First-principles data

Within PBEsol, Zr5Ta (P-62m) is found to have an E_form of 0.09 eV per atom. Within r2SCAN, Sr2BiI (P4/mmm) (P2/m order with 67% unlike pairs) is found to have a volume of 39.7 Å³/atom. Within DD-r²SCANH, SiCl4 (I-43m) (remark: doubtful: the result may owe much to the strain of another method's geometry) is found to have a median optical transition energy of 15.44 eV. CdGa4P4Se (Cm) was studied in SevenNet-0 (machine-learned potential), where its incompressibility equals 66 GPa. UNi5Si3 (P4/mmm) was studied in PET-OMat-S (machine-learned potential), where its E_form equals -0.49 eV per atom. Within LDA, Ba8InN4 (R-3m) (remark: doubtful: the average over energy may be far from the value at the Fermi level itself, and can even change the other way) is found to have a DOS within ~0.4 eV of E_F of 0.622 states/eV per atom. Within PET-OMat-S (machine-learned potential), CeY2In3 (P4/mmm) (remark: without LO-TO splitting) is found to have a highest-frequency Γ mode without LO–TO splitting of 145 cm⁻¹. RhAg7 (Fm-3m) was studied in HSE06, where its E_form equals 0.09 eV per atom. Within HSE12, SnGe3Te4 (R-3m) is found to have a theoretical lowest direct band-gap energy E_dir of 0.480 eV. Ta6GeSb (Pm-3) was studied in PBEsol, where its E_form equals -0.16 eV per atom. Within PET-OMat-S (machine-learned potential), HgInAsSe (R3m) is found to have a lowest ω_opt(Γ) (< 0 if imaginary) of 28.27 cm⁻¹. Within r²SCAN+rVV10, ordered Sn0.5Si1.5O3 (R3) is found to have a volume of 12.7 Å³/atom.